HSE06 run on monoclinic hafnium(IV) oxide (P2₁/c), niobium atom occupying a hafnium lattice site neighboring an oxygen-site vacancy, charge -1, spin 1, on the O site with 4 Hf at a mean 2.20 Å, about C1 symmetry, nucleus: Hf with 7 O at 2.04 to 2.28 Å, 3.32 Å from the atom with the most spin finished: spin-up minus spin-down electron count in the atom's Voronoi cell = 0.005 electrons, d-orbital spin population in the atom's PAW sphere = 0.004 electrons
r2SCAN ΔSCF run on gallium monoarsenide, antisite arsenic on the gallium sublattice neighboring a silicon atom occupying a gallium lattice site, charge +1, atom: As with 4 As at 2.53 to 2.73 Å, part of the defect (remark: such values missed their lab check; one k-point can split like atoms by about 0.3 eV) finished: EB(As 3d) − EB(As 3d, perfect crystal) = 1.03 eV, initial-state As 3d binding-energy shift with respect to the pristine crystal = 1.16 eV, core-hole screening component of the arsenic 3d XPS chemical shift vs. the defect-free crystal = -0.13 eV